| crystal | space group | system | functional | remark | result |
|---|---|---|---|---|---|
| Y4Ni2InSn4 | P-1, #2 | neutral In_i defect, 33-atom host supercell | hybrid DFT (HSE06) | - | density of electronic states g(E) within roughly 0.4 eV on either side of the Fermi level 0.359 states/eV per atom |
| SrAgCu2Sb2 | P-3m1 | (10-10) surface, 11.4 Å film | r²SCAN+SOC | - | work function φ 4.48 eV |
| SrRh2Sn2 | I4/mmm, #139 | (101)-oriented surface, 8.2 Å thick | hybrid DFT (HSE06) | - | theoretical bandgap energy 0.00 eV |
| ZrRuPdGa | I-4m2, #119 | neutral Ru_Zr defect, 32-site supercell, all Δμ = 0 relative to the elemental phases | DFT (PBEsol) | - | defect formation energy 2.47 eV |
| 4Ha-NbSe2 | - | Si_Se defect (site 4 of 4), with 12.5% silicon | r²SCAN+D3(BJ) | - | density of electronic states g(E) within roughly 0.4 eV on either side of the Fermi level 0.609 states/eV per atom |
| B11 TiAg | P4/nmm | - | PBEsol+DMFT | - | max. long-lived d moment (PM state) 0.038 μB; maximum instantaneous local moment of a d shell 1.671 μB |
| Ti2W10AlCu3 | Fmm2, #42 | - | PBEsol+DMFT | - | theoretical bandgap energy 0.00 eV |
| MgPtSn | P-62m, #189 | (10-10)-oriented surface, 10.7 Å thick | DFT (r2SCAN) | - | average nearest-neighbor distance 2.722 Å; film thickness (nucleus to nucleus) 9.594 Å; separation of the closest pair of atoms 2.576 Å |
| Al2WO6 | P-31m, #162 | (11-20)-oriented surface, 7.2 Å thick | hybrid DFT (HSE06) | doubtful: the cell's symmetry or starting geometry may have kept it from a lower structure | surface energy γ 1.37 J m-2 |
| Co2Ge3O8 | C2/m, #12 | (100)-oriented surface, 14.3 Å thick | HISS | - | CBM depth below vacuum 1.87 eV |
| CrAg8 | I4/mmm, #139 | (001)-oriented surface, 6.1 Å thick | hybrid DFT (HSE06) | doubtful: it includes the strain energy of another functional's geometry | surface energy γ 0.90 J m-2 |
| Nb8Ru | - | (101) film, about 9 Å thick ({310} on the underlying cubic axes) | hybrid DFT (HSE06) | - | theoretical bandgap energy 0.00 eV |
| CrGeO4 | I41md, #109 | - | HSEsol | - | total magnetic moment per atom 0.33 Bohr magnetons per atom |
| Ag3Cu2Al3 | P3m1 | (11-20) surface, 5.7 Å film | DFT-LDA | doubtful: it includes the strain energy of another functional's geometry | surface energy γ 1.36 J m-2 |
| Sr2MnWO6 | P21/c, #14 | neutral V_O defect (site 1 of 3), 40-atom host supercell | r²SCAN+rVV10 | not the ground state | theoretical largest energy gap near the Fermi level 0.491 eV; theoretical E_LUMO − E_HOMO 0.000 eV |
| KRh2P2 | I4/mmm, #139 | (100)-oriented surface, 7.8 Å thick | DFT (r2SCAN) | - | surface energy γ 1.12 J m-2 |
| Zr2TiRh3 | Immm, #71 | - | hybrid DFT (HSE06) | - | density of electronic states g(E) within roughly 0.4 eV on either side of the Fermi level 0.393 states/eV per atom |
| Ag2Cu3 | R-3m, #166 | (10-11)-oriented surface, 9.4 Å thick | DFT (PBEsol) | - | work function φ 4.42 eV |
| Ag8In | I4/mmm, #139 | (001)-oriented surface, 8.3 Å thick | PET-OMat-S (machine-learned potential) | - | surface energy γ 0.79 J m-2 |
| MgHf2Zr | P4mm, #99 | (110)-oriented surface, 4.4 Å thick | DFT (PBEsol) | - | work function φ 3.75 eV |
| willemite-II Si3N4 | - | neutral V_Si defect, 28-atom host supercell | DFT (r2SCAN) | - | M_tot per cell 4 μB |
| Y6ZnSe5 | C2/m | (010) surface, 18.2 Å film | DFT-LDA | doubtful: it includes the strain energy of another functional's geometry | surface energy γ 1.07 J m-2 |
| Ba2SeTe | R-3m, #166 | - | DFT-LDA | - | theoretical bandgap energy 1.50 eV |
| Y5GeTe4 | I4/m, #87 | - | OFR2 | - | density of electronic states g(E) within roughly 0.2 eV on either side of the Fermi level 0.525 states/eV per atom |